With r2SCAN+rVV10 shifted to the HSE06 gap, we obtain for C9H9Br3 (P-1) a n(589 nm) nearly ⊥ bc of 1.62, an index of refraction at 21° to the b-axis for a wavelength of 589 nm of 2.02 and a refractive index at 589 nm at 51° to the c axis of 2.02.
With r2SCAN, we obtain for hexagonal Ba$_4$SrAl$_5$Ge (P$\bar{6}$m2) a volume of 30.6 A^3/atom.
Calculations on SrAu4In6 (I-42m) with r2SCAN yield a minimum gold–indium bond distance d$_{min}$ of 2.68 angstrom and a minimum strontium–gold bond distance d$_{min}$ of 3.17 angstrom.
With r2SCAN, we obtain for tetragonal TaPd$_5$As (P4/mmm) a DOS(E$_F$) of 0.57 per eV per atom.
With r2SCAN, we obtain for monoclinic La$_3$Mg$_2$Ga$_4$ (C2/m) a volume of 25.3 A^3/atom.
With r2SCAN+U, we obtain for AcMo3(BO3)4 (R32) an average Bader volume per Ac atom of 21.1 Å^3, an average Bader volume per Mo atom of 12.7 Å^3, an average Bader volume per B atom of 1.5 Å^3 and an average Bader volume per O atom of 13.7 Å^3.
With r2SCAN, we obtain for Ge2Mg4PtRu (P-6m2) a σ$_{abs}$/V for a small spherical nanoparticle in water at λ = 400–700 nm of 17 μm²/μm³ and a σ$_{abs}$/V for a small spherical nanoparticle in water at λ = 700–1350 nm of 4.7 μm²/μm³.
Calculations on tetragonal Ce$_2$SbO$_2$ (I4/mmm) with r2SCAN yield a ρλ along the worst axis of 59.4 ×10⁻¹⁶ Ω m² and a transport spin polarization of -60 %.
Calculations on Sr8V6O19 (C2) with r2SCAN+U yield a m$_h$* along [10$\bar{1}$] of 1.4 m_e and a m$_h$* along [101] of 1.9 m_e.
With r2SCAN+rVV10, we obtain for orthorhombic AlTa$_4$Te$_6$Se$_2$ (Imm2) an effective density of states for holes at T = 300 K of 1.5e+20 cm⁻³, an energy separation to the next valence band of the same spin of 0.33 eV and an absolute VBM↑–VBM↓ separation of 0.28 eV.
Calculations on tetragonal Nb$_{14}$WGa (P4/mmm) with r2SCAN yield an electron occupation of the 4d subshell per niobium atom of 4.2, an occupied Nb 4d band centre relative to E$_F$ of -1.78 eV, an electron occupation of the 5d subshell per tungsten atom of 4.9, an occupied W 5d band centre relative to E$_F$ of -2.05 eV, an electron occupation of the 4s subshell per gallium atom of 1.1 and an occupied Ga 4s band centre relative to E$_F$ of -7.11 eV.
With r2SCAN, we obtain for trigonal CePaVO$_6$ (P$\bar{3}$1c) a minimum vanadium–oxygen bond distance d$_{min}$ of 1.96 angstrom, a minimum protactinium–oxygen bond distance d$_{min}$ of 2.17 angstrom and a minimum cerium–oxygen bond distance d$_{min}$ of 2.39 angstrom.
With r2SCAN+rVV10, we obtain for monoclinic Zr$_2$VTe$_4$ (C2/m) an electron occupation of the 4d subshell per zirconium atom of 3.1, an occupied Zr 4d band centre relative to E$_F$ of -2.69 eV, an electron occupation of the 3d subshell per vanadium atom of 3.9, an occupied V 3d band centre relative to E$_F$ of -1.82 eV, an electron occupation of the 5s subshell per tellurium atom of 1.7 and an occupied Te 5s band centre relative to E$_F$ of -11.92 eV.
Calculations on orthorhombic ScPd$_8$Te$_2$ (Immm) with r2SCAN yield an electron occupation of the 5p subshell per tellurium atom of 4.0 and an occupied Te 5p band centre relative to E$_F$ of -4.96 eV.
Calculations on orthorhombic ZrVO$_4$ (Cmmm) with HSE06 yield a largest unsigned sphere-projected magnetic moment among vanadium sites of 0.82 μB.
With r2SCAN, we obtain for Ca2Ag4Ga5 (Immm) a reflectivity at 450 nm of 60 %, a reflectivity at 550 nm of 62 %, a reflectivity at 633 nm of 64 % and a reflectivity at 650 nm of 64 %.